{"compound": "trigonal HfSSe", "space_group": "P-3m1", "system": "pressurized to 8 GPa", "method": "rev-vdW-DF2", "frequency of the lowest Γ-point optical mode (negative values denote imaginary frequencies) [1/cm]": 43.47}
{"compound": "trigonal Al4TeSeS2", "space_group": "P3m1", "method": "MACE-MPA-0+D3(BJ) (machine-learned potential)", "frequency of the lowest Γ-point optical mode (negative values denote imaginary frequencies) [1/cm]": 28.04}
{"compound": "tetragonal hafnium germanate (HfGeO4)", "space_group": "P-4m2", "method": "MACE-MPA-0 (machine-learned potential)", "frequency of the lowest Γ-point optical mode (negative values denote imaginary frequencies) [1/cm]": 36.82}
{"compound": "ZrSiTe", "system": "sheet", "method": "PET-MAD-S 1.6 (machine-learned potential)", "frequency of the lowest Γ-point optical mode (negative values denote imaginary frequencies) [1/cm]": 64.11}
{"compound": "stishovite (SiO2)", "space_group": "P42/mnm", "method": "r2SCAN meta-GGA", "frequency of the lowest Γ-point optical mode (negative values denote imaginary frequencies) [1/cm]": 232.4, "mean clamped-ion dielectric constant": 3.258, "observed": "SiO2 (phase not stated): electronic permittivity 2.37"}
{"compound": "tetragonal Cd2SnCuO4", "space_group": "P4mm", "method": "DFT (PBE)", "frequency of the lowest Γ-point optical mode (negative values denote imaginary frequencies) [1/cm]": -54.32}
{"compound": "orthorhombic Na4Mg2SeS3", "space_group": "Fmm2", "system": "under uniaxial strain of +4.5% in the [010] direction", "method": "DFT (PBEsol)", "frequency of the lowest Γ-point optical mode (negative values denote imaginary frequencies) [1/cm]": 96.49, "mean clamped-ion dielectric constant": 3.631, "direction-averaged n(0)": 1.905}
{"compound": "PtSi", "space_group": "P4/nmm", "method": "PET-OMat-S (machine-learned potential)", "frequency of the lowest Γ-point optical mode (negative values denote imaginary frequencies) [1/cm]": 91.56}
{"compound": "rhombohedral ordered Si0.5Ge0.5", "space_group": "R3m", "system": "(0001) plane strained biaxially by +1%", "method": "r2SCAN meta-GGA", "frequency of the lowest Γ-point optical mode (negative values denote imaginary frequencies) [1/cm]": 99.02}
{"compound": "monoclinic NbW3", "space_group": "P2/m", "method": "PET-OMAD-S (machine-learned potential)", "frequency of the lowest Γ-point optical mode (negative values denote imaginary frequencies) [1/cm]": 138.4}
{"compound": "fluorite-type cobalt disilicide", "space_group": "Fm-3m", "method": "DFT (PBE)", "frequency of the lowest Γ-point optical mode (negative values denote imaginary frequencies) [1/cm]": 324.3}
{"compound": "Co2PtNiSi4", "space_group": "Pm", "method": "MACE-MPA-0 (machine-learned potential)", "frequency of the lowest Γ-point optical mode (negative values denote imaginary frequencies) [1/cm]": 101.7}
{"compound": "cubic ordered Si0.5Sn0.5", "space_group": "Fm-3m", "system": "(001) plane strained biaxially by +1.5%", "method": "WC", "frequency of the lowest Γ-point optical mode (negative values denote imaginary frequencies) [1/cm]": 169.8}
{"compound": "orthorhombic CrSnS4", "space_group": "Cmmm", "method": "PET-OMat-S (machine-learned potential)", "frequency of the lowest Γ-point optical mode (negative values denote imaginary frequencies) [1/cm]": -162.8}
{"compound": "hexagonal titanium aluminide (TiAl)", "space_group": "P-6m2", "method": "DFT-LDA", "frequency of the lowest Γ-point optical mode (negative values denote imaginary frequencies) [1/cm]": 187.4}
{"compound": "orthorhombic Ag3Sb", "space_group": "Pmm2", "method": "DFT-LDA", "frequency of the lowest Γ-point optical mode (negative values denote imaginary frequencies) [1/cm]": 70.43}
{"compound": "trigonal ordered Cd0.5Hg0.5Te", "space_group": "P3m1", "method": "MACE-MPA-0+D3(BJ) (machine-learned potential)", "frequency of the lowest Γ-point optical mode (negative values denote imaginary frequencies) [1/cm]": 22.17}
{"compound": "Hf3TaC4", "space_group": "P4/mmm", "method": "PET-MAD-S 1.6 (machine-learned potential)", "frequency of the lowest Γ-point optical mode (negative values denote imaginary frequencies) [1/cm]": 98.12}
{"compound": "tetragonal ordered Hf0.5Zr0.5O2", "space_group": "P-4m2", "system": "(001)-plane biaxial strain: +1.6%, cell clamped out of plane", "method": "DFT (PBE)", "frequency of the lowest Γ-point optical mode (negative values denote imaginary frequencies) [1/cm]": -55.05, "mean clamped-ion dielectric constant": 5.272, "direction-averaged n(0)": 2.296, "birefringence Δn (ne − no)": -0.177}
{"compound": "orthorhombic LuAl2N3", "space_group": "Immm", "method": "MACE-MPA-0 (machine-learned potential)", "frequency of the lowest Γ-point optical mode (negative values denote imaginary frequencies) [1/cm]": -168.1}
{"compound": "L12 Ni3Ge", "method": "DFT (PBE)", "frequency of the lowest Γ-point optical mode (negative values denote imaginary frequencies) [1/cm]": 158.8}
{"compound": "VNiSi", "space_group": "F-43m", "method": "SevenNet-0 (machine-learned potential)", "frequency of the lowest Γ-point optical mode (negative values denote imaginary frequencies) [1/cm]": 223.1}
{"compound": "L12 PdAu3", "space_group": "Pm-3m", "system": "-3% uniaxial strain along [001]", "method": "DFT (PBEsol)", "frequency of the lowest Γ-point optical mode (negative values denote imaginary frequencies) [1/cm]": 89.47}
{"compound": "cuprite copper(I) oxide", "method": "DFT-LDA", "frequency of the lowest Γ-point optical mode (negative values denote imaginary frequencies) [1/cm]": 62.87}
{"compound": "orthorhombic tantala (Ta2O5)", "space_group": "Cmmm", "system": "(001)-plane biaxial strain: +2.25%, cell clamped out of plane", "method": "revPBE", "frequency of the lowest Γ-point optical mode (negative values denote imaginary frequencies) [1/cm]": -109.9, "mean clamped-ion dielectric constant": 5.401, "direction-averaged n(0)": 2.324, "observed": "unstrained Ta2O5 (phase not stated): electronic permittivity 4.8, refractive index 2.24 (single crystal, at 514.5 nm)"}
{"compound": "ZrTiO4", "space_group": "I-4m2", "system": "+0.5% uniaxial strain along [110]", "method": "SevenNet-l3i5 (machine-learned potential)", "frequency of the lowest Γ-point optical mode (negative values denote imaginary frequencies) [1/cm]": -167.7}
{"compound": "orthorhombic Ga2AlAs3", "space_group": "Imm2", "system": "(001)-plane biaxial strain: +1.6%, cell clamped out of plane", "method": "DFT (PBEsol)", "frequency of the lowest Γ-point optical mode (negative values denote imaginary frequencies) [1/cm]": 76.54}
{"compound": "L12 Pt3Zn", "space_group": "Pm-3m", "method": "DFT (PBEsol)", "frequency of the lowest Γ-point optical mode (negative values denote imaginary frequencies) [1/cm]": 111.6}
{"compound": "rhombohedral Mo2CoNiSi2", "space_group": "R-3m", "method": "PET-OMat-S (machine-learned potential)", "frequency of the lowest Γ-point optical mode (negative values denote imaginary frequencies) [1/cm]": 124.5}
{"compound": "rock-salt InSb", "space_group": "Fm-3m", "system": "+1% uniaxial strain along [111], other dimensions held", "method": "DFT (PBEsol)", "frequency of the lowest Γ-point optical mode (negative values denote imaginary frequencies) [1/cm]": 107.0}
{"compound": "trigonal Au4AgPdSn6", "space_group": "P3m1", "method": "PET-OMat-S (machine-learned potential)", "frequency of the lowest Γ-point optical mode (negative values denote imaginary frequencies) [1/cm]": 26.29}
{"compound": "tetragonal Th3Si2", "space_group": "P4/mbm", "system": "(100)-plane biaxial strain: +2%, cell clamped out of plane", "method": "r2SCAN meta-GGA", "frequency of the lowest Γ-point optical mode (negative values denote imaginary frequencies) [1/cm]": 64.83}